Compound  System  Method  Remark  (+1/0) charge transition level above the VBM of InP [eV]
a P vacancy near the interface of Al2O3 on In-terminated InP(001)  1.9 Å into the InP from interface 2, the lower cation-terminated (001) face of InP against Al2O3, at a site bonded to 4 In  DFT (r2SCAN)  one site in one model; one charge is only metastable; the defect moves or rebonds away from this site; includes a wider rearrangement of the stack; the same calculation in HSE06 missed its lab check  1.45